Within r²SCAN+rVV10, Sr4Pt in Cmce is found to have a bulk modulus of 17 GPa.
BaSc2Se4 in Cmcm was studied in r²SCAN+rVV10, where its bulk modulus equals 62 GPa.
Within r²SCAN+rVV10, Ra9Hg2Se9 in I4/mmm is found to have a bulk modulus of 35 GPa.
Within r²SCAN+rVV10, Pd3Pb3Bi4 in R-3 is found to have a bulk modulus of 72 GPa.